alpha-Al2O3 [R-3c], C on Al's site next to F on O's site, in its lowest form at each charge
functional: r2SCAN
remark: not checked against measurements
defect relaxation volume for q = 0: 1.0 Å³
slope of the defect formation energy versus biaxial strain in the (001) plane (tensile positive) for charge state 0: 43 meV/%
strain sensitivity of the defect formation energy under [100] uniaxial tensile stress, signed minimum over orientations (q = 0): 5 meV/%
rate of change of the formation energy with uniaxial-stress tensile strain along [100], q = 0, highest value over orientations: 28 meV/%

4H-carborundum, V_Si–B_Si pair, minimum-energy geometry along the jump path
functional: PBEsol
remark: a rival form or path lies close; not checked against measurements
defect relaxation volume for q = 0: -14.1 Å³

hafnium dioxide (HfO₂) [Pca2₁], Ti_Hf–C_O pair, ground-state configuration in each charge state
functional: DD-r2SCAN
remark: not checked against measurements
relaxation volume in charge state -2 with the Fermi level at the valence band maximum: 4.4 Å³
relaxation volume at charge -2, Fermi level at the bottom of the conduction band: 0.8 Å³
dΔE_f/dε for (001) in-plane biaxial strain (positive in tension), q = -2, εF = 0 at the VBM: -54 meV/%
strain derivative of the defect formation energy under uniaxial tension along [100], charge state -2, Fermi level at the VBM: 14 meV/%

beta-gallia [C2/m], Ti_Ga–C_O pair, ground-state configuration in each charge state
functional: DD-r2SCAN
remark: not checked against measurements
relaxation volume in charge state +1 with the Fermi level at the valence band maximum: 6.0 Å³
relaxation volume at charge +1, Fermi level at the bottom of the conduction band: 13.2 Å³
dΔE_f/dε for (001) in-plane biaxial strain (positive in tension), q = +1, εF = 0 at the VBM: -242 meV/%
strain derivative of the defect formation energy under uniaxial tension along [100], charge state +1, Fermi level at the VBM: -113 meV/%

Pt [Fm-3m], vacancy of Pt
functional: RPBE
remark: the same calculation in PBEsol missed its lab check
trace of the relaxation volume tensor: -6.9 Å³
strain derivative of the formation energy under tensile biaxial strain in the (111) plane: 74 meV/%
dE_f/dε (uniaxial stress ∥ [100], tensile ε > 0): 17 meV/%

hafnon (hafnium orthosilicate), F_O center, ground-state configuration in each charge state
functional: r2SCAN
remark: not checked against measurements
relaxation volume in charge state +1 with the Fermi level at the valence band maximum: 1.0 Å³
relaxation volume at charge +1, Fermi level at the bottom of the conduction band: 5.0 Å³
dΔE_f/dε for (001) in-plane biaxial strain (positive in tension), q = +1, εF = 0 at the VBM: -17 meV/%
rate of change of the formation energy with uniaxial-stress tensile strain along [100], q = +1, Fermi energy at the valence band edge, lowest value over orientations: -37 meV/%
upper limit over orientations of the formation energy vs. tensile strain slope, uniaxial stress along [100], charge +1, Fermi energy at the valence band edge: 20 meV/%

hafnium zirconate (HfZrO₄) [Pc], V_Hf–F_O pair, atomically ordered alloy, global-minimum geometry for each charge state q
functional: DD-r2SCAN
remark: not checked against measurements
relaxation volume in charge state -3 with the Fermi level at the valence band maximum: 7.2 Å³
relaxation volume at charge -3, Fermi level at the bottom of the conduction band: 0.7 Å³
dΔE_f/dε for (001) in-plane biaxial strain (positive in tension), q = -3, εF = 0 at the VBM: -73 meV/%
strain derivative of the defect formation energy under uniaxial tension along [100], charge state -3, Fermi level at the VBM: 31 meV/%

β-trisilicon tetranitride, Rhᵢ center, ground-state configuration in each charge state
functional: r2SCAN
remark: not checked against measurements
defect relaxation volume for q = 0: 3.3 Å³

zirconium trialuminide (Al₃Zr) [I4/mmm], Zr_Al center, D0_23 structure, Wyckoff multiplicity 4, site symmetry -4m2
functional: r2SCAN
defect relaxation volume (128-site supercell): 11.1 Å³
Bader charge of the Zr antisite atom: 0.84 e

moly disilicide (MoSi₂) [I4/mmm], Ta_Si center
functional: r2SCAN
defect relaxation volume (225-site supercell): 9.0 Å³
minimum interatomic distance between the defect atom and Mo: 2.64 Å
Q_Bader(Ta), defect atom: 1.04 e

GaP [F-43m], Al on Ga's site at the intrinsic stacking fault on (111), charge 0
functional: r2SCAN (VASP)
relaxation volume far from the fault: 0.1 Å³

metallic rhodium (Rh) [Fm3̄m], vacancy-trapped hydrogen, H coordinated by 3 Rh
functional: r2SCAN
remark: rough, from a coarse k-mesh
trace of the relaxation volume tensor: -3.0 Å³

Si [Fd-3m], Hf on Si's site at the coherent twin boundary on (111), charge 0
functional: r2SCAN (VASP)
relaxation volume far from the fault: 14.6 Å³

CuAu-I ordered InGaAs2 [P-4m2], interstitial C, an ordered alloy, in the lowest form on its migration path
functional: r2SCAN
remark: a rival form or path lies close; not checked against measurements
relaxation volume in charge state +2 with the Fermi level at the valence band maximum: 19.4 Å³
relaxation volume at charge +2, Fermi level at the bottom of the conduction band: 50.2 Å³

rock-salt titanium monocarbide, Sb_Ti center
functional: RPBE
remark: not checked against measurements
trace of the relaxation volume tensor: 6.3 Å³
strain derivative of the formation energy under tensile biaxial strain in the (001) plane: -142 meV/%
dE_f/dε (uniaxial stress ∥ [100], tensile ε > 0): -57 meV/%

germanium (Ge), Ti_Ge center, ground-state configuration in each charge state
functional: HSE06
relaxation volume in charge state -1 with the Fermi level at the valence band maximum: 9.8 Å³
relaxation volume at charge -1, Fermi level at the bottom of the conduction band: 1.7 Å³
minimum dE_f/dε over defect orientations for biaxial tensile strain in the (001) plane, q = -1, EF at the VBM: -70 meV/%
max. slope of formation energy vs. (001) biaxial tensile strain across orientational variants of the defect, q = -1, EF = VBM: -32 meV/%
rate of change of the formation energy with uniaxial-stress tensile strain along [110], q = -1, Fermi energy at the valence band edge, lowest value over orientations: -34 meV/%
upper limit over orientations of the formation energy vs. tensile strain slope, uniaxial stress along [110], charge -1, Fermi energy at the valence band edge: -16 meV/%

ruthenium monoaluminide (RuAl) [Pm3̄m], off-center substitutional B at the Ru site
functional: r2SCAN
defect relaxation volume (216-site supercell): 2.1 Å³
minimum interatomic distance between the defect atom and Ru: 2.10 Å
displacement of the B defect atom from its site center: 1.03 Å
Q_Bader(B), defect atom: -0.76 e

baddeleyite (zirconium oxide), V_Zr–Si_Zr pair, minimum-energy geometry along the jump path
functional: PBEsol
remark: a rival form or path lies close; not checked against measurements
relaxation volume in charge state -4 with the Fermi level at the valence band maximum: 15.3 Å³
relaxation volume at charge -4, Fermi level at the bottom of the conduction band: 11.4 Å³

fluorite-type cobalt disilicide, V_Si center
functional: RPBE
remark: not checked against measurements
trace of the relaxation volume tensor: -4.8 Å³
strain derivative of the formation energy under tensile biaxial strain in the (001) plane: 38 meV/%
dE_f/dε (uniaxial stress ∥ [100], tensile ε > 0): 12 meV/%

tantalum mononitride (TaN) [P6̄m2], bound He–vacancy pair, with the vacancy on the N site,, He with 2 N and 4 Ta neighbors
functional: r2SCAN
remark: rough, from a coarse k-mesh
trace of the relaxation volume tensor: 2.6 Å³

C [Fd-3m], N on C's site next to a vacancy of C, in its lowest form at each charge
functional: HSEsol
relaxation volume in charge state +1 with the Fermi level at the valence band maximum: -0.5 Å³
relaxation volume at charge +1, Fermi level at the bottom of the conduction band: 0.4 Å³
dΔE_f/dε for (001) in-plane biaxial strain (positive in tension), q = +1, εF = 0 at the VBM: 27 meV/%
rate of change of the formation energy with uniaxial-stress tensile strain along [110], q = +1, Fermi energy at the valence band edge, lowest value over orientations: -59 meV/%
upper limit over orientations of the formation energy vs. tensile strain slope, uniaxial stress along [110], charge +1, Fermi energy at the valence band edge: 85 meV/%

indium(III) phosphide (InP), Na_In center, ground-state configuration in each charge state
functional: r2SCAN
relaxation volume in charge state -1 with the Fermi level at the valence band maximum: 6.8 Å³
relaxation volume at charge -1, Fermi level at the bottom of the conduction band: -6.9 Å³
dΔE_f/dε for (001) in-plane biaxial strain (positive in tension), q = -1, εF = 0 at the VBM: -26 meV/%
rate of change of the formation energy with uniaxial-stress tensile strain along [110], q = -1, Fermi energy at the valence band edge, lowest value over orientations: -26 meV/%
upper limit over orientations of the formation energy vs. tensile strain slope, uniaxial stress along [110], charge -1, Fermi energy at the valence band edge: 0 meV/%

wurtzite GaN [P63mc], As on N's site next to F on N's site, in its lowest form at each charge
functional: HSE06
remark: not checked against measurements
relaxation volume in charge state +2 with the Fermi level at the valence band maximum: 23.6 Å³
relaxation volume at charge +2, Fermi level at the bottom of the conduction band: 35.8 Å³
dΔE_f/dε for (001) in-plane biaxial strain (positive in tension), q = +2, εF = 0 at the VBM: -524 meV/%
rate of change of the formation energy with uniaxial-stress tensile strain along [100], q = +2, Fermi energy at the valence band edge, lowest value over orientations: -185 meV/%
upper limit over orientations of the formation energy vs. tensile strain slope, uniaxial stress along [100], charge +2, Fermi energy at the valence band edge: -164 meV/%

cubic yttrium(III) oxide, Hᵢ–F_O pair, ground-state configuration in each charge state
functional: HSE06
remark: not checked against measurements
defect relaxation volume for q = 0: 4.0 Å³
minimum dE_f/dε over defect orientations for biaxial tensile strain in the (001) plane, charge state 0: -44 meV/%
upper bound over defect orientations of the formation energy change per unit tensile biaxial strain in the (001) plane, defect charge 0: -30 meV/%
strain sensitivity of the defect formation energy under [110] uniaxial tensile stress, signed minimum over orientations (q = 0): -27 meV/%
rate of change of the formation energy with uniaxial-stress tensile strain along [110], q = 0, highest value over orientations: -5 meV/%

bixbyite indium sesquioxide, Se_O center, ground-state configuration in each charge state
functional: HSE06
remark: not checked against measurements
relaxation volume in charge state +2 with the Fermi level at the valence band maximum: 18.4 Å³
relaxation volume at charge +2, Fermi level at the bottom of the conduction band: 30.3 Å³
minimum dE_f/dε over defect orientations for biaxial tensile strain in the (001) plane, q = +2, EF at the VBM: -286 meV/%
max. slope of formation energy vs. (001) biaxial tensile strain across orientational variants of the defect, q = +2, EF = VBM: -53 meV/%
rate of change of the formation energy with uniaxial-stress tensile strain along [110], q = +2, Fermi energy at the valence band edge, lowest value over orientations: -121 meV/%
upper limit over orientations of the formation energy vs. tensile strain slope, uniaxial stress along [110], charge +2, Fermi energy at the valence band edge: 11 meV/%

cuprite dicopper oxide, Hᵢ–Cl_O pair, ground-state configuration in each charge state
functional: HSEsol
remark: not checked against measurements
defect relaxation volume for q = 0: 8.2 Å³
minimum dE_f/dε over defect orientations for biaxial tensile strain in the (001) plane, charge state 0: -24 meV/%
upper bound over defect orientations of the formation energy change per unit tensile biaxial strain in the (001) plane, defect charge 0: -8 meV/%
strain sensitivity of the defect formation energy under [110] uniaxial tensile stress, signed minimum over orientations (q = 0): -45 meV/%
rate of change of the formation energy with uniaxial-stress tensile strain along [110], q = 0, highest value over orientations: 34 meV/%

rutile germanium oxide, V_O–V_Ge pair, ground-state configuration in each charge state
functional: DD-r2SCAN
remark: not checked against measurements
relaxation volume in charge state -2 with the Fermi level at the valence band maximum: 6.2 Å³
relaxation volume at charge -2, Fermi level at the bottom of the conduction band: -10.5 Å³
dΔE_f/dε for (001) in-plane biaxial strain (positive in tension), q = -2, εF = 0 at the VBM: -218 meV/%
strain derivative of the defect formation energy under uniaxial tension along [100], charge state -2, Fermi level at the VBM: -57 meV/%

Mo₃Al [Pm3̄n], off-center substitutional C at the Mo site
functional: r2SCAN
defect relaxation volume (216-site supercell): -3.7 Å³
minimum interatomic distance between the defect atom and Mo: 2.06 Å
displacement of the C defect atom from its site center: 1.11 Å
Q_Bader(C), defect atom: -1.65 e

zinc-blende boron nitride, Hᵢ–Hᵢ pair, ground-state configuration in each charge state
functional: HSE06
remark: the pair may not be bound; not checked against measurements
relaxation volume in charge state +2 with the Fermi level at the valence band maximum: 8.1 Å³
relaxation volume at charge +2, Fermi level at the bottom of the conduction band: 9.1 Å³
minimum dE_f/dε over defect orientations for biaxial tensile strain in the (001) plane, q = +2, EF at the VBM: -327 meV/%
max. slope of formation energy vs. (001) biaxial tensile strain across orientational variants of the defect, q = +2, EF = VBM: -299 meV/%
rate of change of the formation energy with uniaxial-stress tensile strain along [110], q = +2, Fermi energy at the valence band edge, lowest value over orientations: -233 meV/%
upper limit over orientations of the formation energy vs. tensile strain slope, uniaxial stress along [110], charge +2, Fermi energy at the valence band edge: -69 meV/%

A-type lanthanum(III) oxide, Hᵢ–Si_La pair, ground-state configuration in each charge state
functional: HSE06
remark: not checked against measurements
relaxation volume in charge state +2 with the Fermi level at the valence band maximum: 2.4 Å³
relaxation volume at charge +2, Fermi level at the bottom of the conduction band: 4.1 Å³
dΔE_f/dε for (001) in-plane biaxial strain (positive in tension), q = +2, εF = 0 at the VBM: 231 meV/%
rate of change of the formation energy with uniaxial-stress tensile strain along [100], q = +2, Fermi energy at the valence band edge, lowest value over orientations: -8 meV/%
upper limit over orientations of the formation energy vs. tensile strain slope, uniaxial stress along [100], charge +2, Fermi energy at the valence band edge: 65 meV/%

Ru₂Si [Pnma], V_Ru center, 4c Ru position, closest atom Si at 2.45 Å
functional: r2SCAN
defect relaxation volume (192-site supercell): -3.5 Å³
shortest vacancy–Si distance: 2.42 Å

elemental silver (Ag), V_Ag center
functional: PBEsol
remark: this method missed its lab check
trace of the relaxation volume tensor: -5.2 Å³
strain derivative of the formation energy under tensile biaxial strain in the (111) plane: 43 meV/%
dE_f/dε (uniaxial stress ∥ [100], tensile ε > 0): 6 meV/%